DFT results

With r2SCAN shifted to the HSE06 gap, we obtain for Cs$_2$Cu$_2$F$_7$ (#12) an onset of direct absorption at 10 per μm of 1.14 eV and an efficiency of an ideal solar cell 0.5 μm thick by direct absorption of 31.0 %.
With r2SCAN shifted to the HSE06 gap, we obtain for NaLi$_8$NSe$_3$ (#221) an onset of direct absorption at 10 per μm of 4.43 eV, a direct absorption at 589 nm of 0.00 per μm and an efficiency of an ideal solar cell 0.5 μm thick by direct absorption of 1.1 %.
With r2SCAN shifted to the HSE06 gap, we obtain for Cs$_2$KAlH$_6$ (#225) an onset of direct absorption at 10 per μm of 5.16 eV, a direct absorption at 589 nm of 0.00 per μm and an efficiency of an ideal solar cell 0.5 μm thick by direct absorption of 0.0 %.
With r2SCAN shifted to the HSE06 gap + spin-orbit coupling, we obtain for NaTl$_2$IrF$_6$ (#225) an onset of direct absorption at 10 per μm of 5.98 eV, a direct absorption at 589 nm of 0.00 per μm and an efficiency of an ideal solar cell 0.5 μm thick by direct absorption of 0.7 %.
With r2SCAN+U+rVV10 shifted to the HSE06 gap, we obtain for Cs$_6$VCl$_8$ (#225) an onset of direct absorption at 10 per μm of 6.70 eV, a direct absorption at 589 nm of 0.00 per μm and an efficiency of an ideal solar cell 0.5 μm thick by direct absorption of 0.1 %.
Calculations on Ba2FeUO6 (Fm-3m) with r2SCAN+U shifted to the HSE06 gap yield an onset of direct absorption at 10 per μm of 4.78 eV, a direct absorption at 589 nm of 0.00 per μm and an efficiency of an ideal solar cell 0.5 μm thick by direct absorption of 0.0 %.
With r2SCAN shifted to the HSE06 gap, we obtain for SiO$_2$ (#230) an onset of direct absorption at 10 per μm of 9.44 eV, a direct absorption at 589 nm of 0.00 per μm and an efficiency of an ideal solar cell 0.5 μm thick by direct absorption of 0.0 %.
Calculations on NaPb$_2$IO$_6$ (#225) with r2SCAN shifted to the HSE06 gap + spin-orbit coupling yield an onset of direct absorption at 10 per μm of 4.43 eV, a direct absorption at 589 nm of 0.00 per μm and an efficiency of an ideal solar cell 0.5 μm thick by direct absorption of 0.0 %.